Within r2SCAN on r2SCAN+rVV10 geometries, a C atom (bonded to 3 H and Al; C-Al 1.96 Å) of intact adsorbed AlMe3 on bare monoclinic-phase HfO2 (-111) substrate (surface coverage 0.76 nm⁻²) is found to have a Bader atomic charge q(C) in the electronic ground state of -0.67 e, a final-state partial charge on C from Bader analysis, including the charge of the core hole of -1.34 e and a Bader electrons gained by the adsorbate upon core-hole creation (overestimates the charge transfer) of 0.10.